{"formula": "pristine (-111) facet of m-ZrO2", "case": "I atom (in I3Ti; bonded to Ti, and to Zr of the surface) of reacted TiI4 (split into I3Ti (on O and Zr) and I (on Zr)), surface coverage 0.75 nm⁻²", "xc": "HSE06 ΔSCF on r2SCAN+rVV10 geometries", "remark": "not checked against measurements; other products may be lower", "core-level I 3d5/2 binding-energy shift (relative to I bonded to Ti in gaseous titanium tetraiodide) [eV]": -1.56}